Computed values

formula; symmetry; case; functional; result
α-quartz SiO2; P3_221; (C_O + C_Si) complex, charge +1, C1 symmetry, atom: the defect's C with the shorter distance to its nearest O, with 2 O and 1 C as neighbours; DFT-r2SCAN; "largest eigenvalue of the on-site force-constant matrix (all other atoms held fixed) 69.5 eV/Å²; intermediate principal value of the onsite force-constant tensor Φii (all other atoms clamped) 63.5 eV/Å²; lowest eigenvalue of the single-atom Hessian (all other atoms frozen) 19.4 eV/Å²"
monoclinic HfO2; -; (N_O + N_O) complex, charge +3, at a 3-fold site of O, C1 symmetry, atom: one of the defect's two N, with 1 N and 3 Hf as neighbours; DFT-r2SCAN; "largest eigenvalue of the on-site force-constant matrix (all other atoms held fixed) 92.0 eV/Å²; intermediate principal value of the onsite force-constant tensor Φii (all other atoms clamped) 10.0 eV/Å²; lowest eigenvalue of the single-atom Hessian (all other atoms frozen) 5.00 eV/Å²"
diamond cubic Si; -; (N_Si + O_i) complex, charge -1, C1 symmetry, atom: the defect's O, with 2 Si as neighbours; DFT-r2SCAN; "largest eigenvalue of the on-site force-constant matrix (all other atoms held fixed) 55.4 eV/Å²; intermediate principal value of the onsite force-constant tensor Φii (all other atoms clamped) 5.44 eV/Å²; lowest eigenvalue of the single-atom Hessian (all other atoms frozen) 2.13 eV/Å²"
4H-SiC; -; (Si_C + H_i) complex, 4H polytype, charge +1, Cs symmetry, atom: the defect's H, with 3 Si as neighbours; DFT-r2SCAN; "largest eigenvalue of the on-site force-constant matrix (all other atoms held fixed) 17.1 eV/Å²; intermediate principal value of the onsite force-constant tensor Φii (all other atoms clamped) 3.48 eV/Å²; lowest eigenvalue of the single-atom Hessian (all other atoms frozen) 1.60 eV/Å²; H − D isotopic difference in harmonic zero-point vibrational energy (ZPVE) 67 meV"